* orthorhombic Ca2Rh3Ir2B4 [Fmmm]: r²SCAN ε″ (interband, 0.5 eV) 21, ε″ (interband, 0.75 eV) 18, ε″ (interband, 1 eV) 17, ε″ (interband, 1.25 eV) 21, ε″ (interband, 1.5 eV) 19, ε″ (interband, 2 eV) 18
* rhombohedral Sr2AsI [R-3m]: r2SCAN+rVV10 conduction-band density-of-states effective mass 1.0 mₑ, conduction-band effective DOS at room temperature 2.6e+19 cm⁻³, ΔE to next CB 1.43 eV, hole mass 2.6 mₑ, valence-band density-of-states effective mass 4.0 mₑ, effective density of states in the valence band at room temperature 2e+20 cm⁻³
* tetragonal Pd15AgSn4 [P4/mmm]: r²SCAN volume 15.9 Å³ per atom
* AmSi2 [I41/amd]: r²SCAN calculated VBM–CBM gap 0.00 eV
* Sr5LaMg6 [Immm]: r²SCAN bulk modulus 22 GPa
* orthorhombic Mn4Co3Pt [Pmmm]: r²SCAN manganese 3d density of states at the Fermi energy per eV per manganese atom 0.61, cobalt 3d density of states at the Fermi energy per eV per cobalt atom 0.81, platinum 5d density of states at the Fermi energy per eV per platinum atom 0.33
* triclinic C26H22N4O4 [P-1]: r2SCAN+rVV10 hole effective mass along a direction 21° from [1−10] 0.35 mₑ, hole effective mass along a direction 27° from [110] 2.0 mₑ
* LaCr2P2 [I4/mmm]: r²SCAN absorptive part ε_2 of the interband dielectric function averaged from 800 to 2500 nm 19